DFT results

[r2SCAN+rVV10] hydroxylated α-Al2O3(0001) (15.3 bridging OH per nm²) with adsorbed CF3COOH, intact molecule, surface coverage 0.73 nm^-2 (remark: partly dissociated, with a bond stretched by over 18%): deformation energy of the surface = 0.29 eV, deformation energy of the adsorbate = 0.84 eV, interaction energy of the deformed adsorbate and surface = -2.31 eV, nonlocal dispersion term of the adsorption energy = -0.21 eV
[r2SCAN ΔSCF] ordered Hf0.5Zr0.5O2 (Pc, no. 7), vacancy-fluorine pair (VO–FO), polar orthorhombic phase, Hf and Zr in alternate (001) planes, charge -3, on the O site with 2 Hf at 2.04 to 2.13 Å and 1 Zr at 2.17 Å and the O site with 2 Zr at 2.04 to 2.16 Å and 1 Hf at 2.13 Å, atom: O with 2 Hf at 2.06 to 2.17 Å and 2 Zr at 2.16 to 2.77 Å, 5.4 Å from the defect (remark: such values missed their lab check): core-level O 1s binding-energy shift (relative to the same site in the perfect crystal) = -0.86 eV, core-level O 1s binding-energy shift (relative to the mean over O's sites in the perfect crystal) = -0.65 eV, initial-state part of the O 1s shift (relative to the same site in the perfect crystal) = -0.80 eV, final-state (screening) part of the O 1s shift (relative to the same site in the perfect crystal) = -0.06 eV
[ωB97X-D3(BJ)] the transition state of the gas-phase reaction Si(CH3)2(N(CH3)2)2 + Si(NH2)(OSiH3)3 → Si(CH3)2(N(CH3)2)(NHSi(OSiH3)3) + HN(CH3)2, singlet path; second reactant: a molecular model of an amino group on oxide; surface modeled: silicon oxynitride: Si-N distance (breaking bond) = 1.92 Å, Si-N Mayer bond order (breaking bond) = 0.71, H-N distance (breaking bond) = 1.73 Å, H-N Mayer bond order (breaking bond) = 0.13, Si-N distance (forming bond) = 2.42 Å, Si-N Mayer bond order (forming bond) = 0.31
[rev-vdW-DF2] an adlayer of WCp on W(110), 1.78 nm² cell (remark: not checked against measurements; at best metastable in rev-vdW-DF2): mean formation energy per adsorbate (4.5 per nm², against W(s), CH4(g) and H2(g)) = 5.06 eV